crystal & space group & method & result \\
\hline
Cs2KTe3 & Cmcm & r2SCAN+rVV10 & imaginary dielectric function ε$_{2}$ (interband only) at 3 eV 5.4; imaginary dielectric function ε$_{2}$ (interband only) at 5 eV 5.9 \\
AuSb & Cmcm & r2SCAN+rVV10 & density of states at the Fermi energy 0.41 per eV per atom \\